Calculated properties

SiH3Cl adsorbed on Si-terminated TaSi2(10-12) precovered with 7.9 Br per nm², 1.53 nm² cell by r2SCAN+rVV10//rev-vdW-DF2 (remark: the same calculation in rev-vdW-DF2 missed its lab check on clean surfaces; the surface itself rearranges; an adsorbed state may be short-lived; the layer has a lower arrangement that the search missed; may include a further rebuilding of the surface) => binding energy to the surface (negative if bound) -0.27 eV
α-quartz SiO2(0001) with 9.7 geminal silanols per nm², after adding 5.6 HF per nm², one impact of a neutral 50 eV Ar atom, normal incidence, aimed 0.1 Å from the highest Si atom, on a line passing 0.63 Å from O 3.1 Å above the top and 0.63 Å from H 2.6 Å above the top, slab at 0 K by r2SCAN molecular dynamics (remark: not checked against measurements; a longer run might end differently; one trajectory, not a mean) => broken-bond count in the slab among the atoms that remain, after relaxation 1, count of newly formed bonds among the remaining slab atoms after relaxation 1
amorphous 1:2:1 indium-gallium-zinc oxide, 99 O atoms, quenched, defect-free, sample ID 6 by DFT-r2SCAN (remark: not checked against measurements; a learned potential made the glass) => standard deviation of the initial-state O 1s core-level shift across atoms 0.37 eV, lowest O 1s core-electron binding energy (CEBE) shift from the site average in the initial-state picture -0.92 eV, highest initial-state O 1s binding energy minus the mean for the same atoms 1.08 eV
interstitial F at the coincidence interface of B20 CoSi(001) with TiN(001), area per solute 0.77 nm², supercell with 4:9 surface cells, rotation angle 0°, in-plane strains in TiN of -2.4% and -2.4% by DFT-r2SCAN (remark: this method missed its lab check; an idealized interface, with no sites tried inside the TiN; r2SCAN probably overstates its magnetism; may not be fully relaxed; the host has moments that may be an artifact; the interface was relaxed in a higher electronic state) => Rice-Wang embrittlement energy per solute atom, signed negative for embrittlers and positive for cohesion enhancers, solute ending up on the CoSi fracture surface -1.83 eV, solute-induced change in the work of separation per unit area, with the solute left on the CoSi fracture surface -0.38 J/m²